Calculated properties

| crystal | symmetry | system | functional | remark | result |
|---|---|---|---|---|---|
| Mn4Al13Si4 | No. 119 | - | r²SCAN | - | lattice constant a 7.584 Å; lattice constant c 10.73 Å |
| RbVBr3 | No. 194 | (10-10) surface, 19.0 Å film | r²SCAN | - | mean distance to the nearest neighbour 2.839 Å; distance between the film's outermost nuclei 17.14 Å; shortest distance between two atoms 2.631 Å |
| GdInO3 | P63cm | - | HSE06 | - | calculated widest gap near the Fermi level 3.430 eV; calculated gap between filled and empty levels 3.430 eV; largest spin moment on one atom 6.843 μB |
| ScAl2Si | I-4m2 | neutral Al vacancy (site 2 of 2), 36-atom cell | r²SCAN | - | mean outward shift of the defect site's first shell of neighbours -0.105 Å; largest shift of a host atom 0.470 Å |
| TaWS2Se2 | No. 8 | 2D slab, 3 layers | LDA | doubtful | work function 6.00 eV |
| Rb4AsI | C2/m | - | PBEsol | - | volume 50.4 Å³ per atom |
| BaAgSbSe3 | P21/m | - | r²SCAN | - | volume 28.4 Å³ per atom |
| FePd2O6 | No. 162 | 2D slab, 1 layer | LDA+U | - | work function 7.43 eV |